Computed values

1. Ge–Si bond cleavage in GeH2(SiH3)-SiH3 (a cluster model of SiGe) by NH2O⁻ in aqueous solution, microsolvated by 3 additional H2O, c(etchant) = 1 mol/L, direct path without an adduct: B3LYP-D4/C-PCM (remark: this method missed its lab check; ωB97M-V's barriers for Ge and SiGe are far above those from measured etch rates) Gibbs energy rise at 25 °C (between the two points that set ωB97M-V's barrier) 137.9 kJ/mol
2. the aqueous cleavage of the Hf-N bond of Hf(NH2)3-NHHf(NH2)3 (a cluster model of a nitrogen-rich nitride of Hf) by water, 3 further explicit waters, in pure water, hydrolysis: B3LYP-D4/C-PCM (remark: this method missed its lab check; the metal has fewer neighbors than in many solids, so may react far more easily than its film; the metal may hold too few waters; ωB97M-V's barriers on metals are below measured ones; forms with a further bridge, which can be much lower, were left out) Gibbs energy rise at 25 °C (between the two points that set ωB97M-V's barrier) 39.2 kJ/mol
3. aqueous cleavage of the Si-F bond of Si(OSiH3)3-F (a cluster model of fluorinated SiO2) by HO2⁻ (keeping its O-O bond), 1 M etchant, 3 more waters treated explicitly, associative channel: B3LYP-D4/C-PCM (remark: this method missed its lab check) Gibbs energy rise at 25 °C (between the two points that set ωB97M-V's barrier) 26.8 kJ/mol
4. the aqueous cleavage of the Ge-O bond of Ge(OH)3-OH by HCl, 3 further explicit waters, etchant at 1 mol/L, its parts already together, associative path: B3LYP-D4/C-PCM (remark: this method missed its lab check) Gibbs energy rise at 25 °C (between the two points that set ωB97M-V's barrier) 21.2 kJ/mol
5. aqueous cleavage of the Si-O bond of Si(OSiH3)2(SiH3)-OSiH3 (a cluster model of silicon's native oxide) by F⁻, 1 M etchant, 3 more waters treated explicitly, associative channel: B3LYP-D4/C-PCM (remark: this method missed its lab check) Gibbs energy rise at 25 °C (between the two points that set ωB97M-V's barrier) 84.6 kJ/mol
6. wet-etch step in which NH3 in water breaks the Ta-O bond of the Ta2O5 cluster model TaO(OH)2-OTaO(OH)2, 3 extra explicit H2O, [etchant] = 1 M, incoming ligand coordinates to the metal first: B3LYP-D4/C-PCM (remark: this method missed its lab check; the metal has fewer neighbors than in many solids, so may react far more easily than its film; the metal may hold too few waters; ωB97M-V's barriers on metals are below measured ones; forms with a further bridge, which can be much lower, were left out) Gibbs energy rise at 25 °C (between the two points that set ωB97M-V's barrier) 61.8 kJ/mol
7. wet-etch step in which HCl in water breaks the Sc-O bond of the Sc2O3 cluster model Sc(OH)F(H2O)-OSc(OH)2(H2O), 3 extra explicit H2O, [preassociated etchant] = 1 M, via initial coordination of the entering group to the metal: B3LYP-D4/C-PCM (remark: this method missed its lab check; the metal has fewer neighbors than in many solids, so may react far more easily than its film; the metal may hold too few waters; ωB97M-V's barriers on metals are below measured ones; forms with a further bridge, which can be much lower, were left out) Gibbs energy rise at 25 °C (between the two points that set ωB97M-V's barrier) 50.9 kJ/mol
8. HF2⁻ attack in water that cleaves the Ge–O bond of GeF3-OSiH3 (a molecular model of SiGe oxide), 1 M etchant, 3 more waters treated explicitly, associative channel: B3LYP-D4/C-PCM (remark: this method missed its lab check) Gibbs energy rise at 25 °C (between the two points that set ωB97M-V's barrier) 52.0 kJ/mol
9. hydrolytic scission of the Si–Si bond of the silicon model cluster Si(SiH3)2(OH)-SiH3 in water with assistance from ethylenediamine (EDA), 1 M etchant, 3 more waters treated explicitly, associative channel: B3LYP-D4/C-PCM (remark: this method missed its lab check) Gibbs energy rise at 25 °C (between the two points that set ωB97M-V's barrier) 51.5 kJ/mol
10. aqueous oxidation of the Si-H bond of Si(OSiH3)3-H (a cluster model of silicon's native oxide) by H2O2 with H3O⁺, 1 mol dm⁻³ preassociated etchant, 3 further water molecules treated explicitly, oxidation in more than one elementary step: B3LYP-D4/C-PCM (remark: this method missed its lab check) Gibbs energy rise at 25 °C (between the two points that set ωB97M-V's barrier) 116.7 kJ/mol
11. Si-N bond scission by aqueous HF in Si(OH)3-NHSiF3 (a model cluster for Si3N4), 1 M etchant, 3 more waters treated explicitly, associative channel: B3LYP-D4/C-PCM (remark: this method missed its lab check; ωB97M-V's Si-N barriers are far below those from measured etch rates) Gibbs energy rise at 25 °C (between the two points that set ωB97M-V's barrier) 60.3 kJ/mol
12. aqueous-phase hydrolysis of the V-O linkage by water in the VO(OH)2-OVO(OH)2 cluster representing V2O5, hydrolysis in pure water, 3 additional explicit water molecules: B3LYP-D4/C-PCM (remark: this method missed its lab check; the metal has fewer neighbors than in many solids, so may react far more easily than its film; the metal may hold too few waters; ωB97M-V's barriers on metals are below measured ones; forms with a further bridge, which can be much lower, were left out) Gibbs energy rise at 25 °C (between the two points that set ωB97M-V's barrier) 51.6 kJ/mol
13. H2O2-mediated Hf–O bond scission in the HfO2 model cluster Hf(OH)3-OHf(OH)3 in water without cleavage of the etchant's O–O bond, 3 extra explicit H2O, [etchant] = 1 M, incoming ligand coordinates to the metal first: B3LYP-D4/C-PCM (remark: this method missed its lab check; the metal has fewer neighbors than in many solids, so may react far more easily than its film; the metal may hold too few waters; ωB97M-V's barriers on metals are below measured ones; forms with a further bridge, which can be much lower, were left out) Gibbs energy rise at 25 °C (between the two points that set ωB97M-V's barrier) 50.4 kJ/mol
14. Ge–H bond scission by OH⁻(aq) in the GeH(GeH3)2-H cluster model of germanium, 1 M etchant, 2 more waters treated explicitly, associative channel: B3LYP-D4/C-PCM (remark: this method missed its lab check; rough, as its top isn't a saddle; ωB97M-V's barriers for Ge and SiGe are far above those from measured etch rates) Gibbs energy rise at 25 °C (between the two points that set ωB97M-V's barrier) 127.5 kJ/mol
15. aqueous cleavage of the Si-F bond of Si(OSiH3)3-F (a cluster model of fluorinated SiO2) by water (helped by F⁻), 1 M etchant, 3 more waters treated explicitly, associative channel: B3LYP-D4/C-PCM (remark: this method missed its lab check) Gibbs energy rise at 25 °C (between the two points that set ωB97M-V's barrier) 38.0 kJ/mol
16. aqueous cleavage of the Ga-O bond of Ga(OH)2(H2O)-OSi(OH)3 (a cluster model of a silicate of Ga) by acid hydrolysis with H3O⁺, extra explicit H2O: 3, etchant: 1 mol/L, reaction type: hydrolysis: B3LYP-D4/C-PCM (remark: this method missed its lab check; the metal has fewer neighbors than in many solids, so may react far more easily than its film; the metal may hold too few waters; ωB97M-V's barriers on metals are below measured ones; forms with a further bridge, which can be much lower, were left out) Gibbs energy rise at 25 °C (between the two points that set ωB97M-V's barrier) 40.5 kJ/mol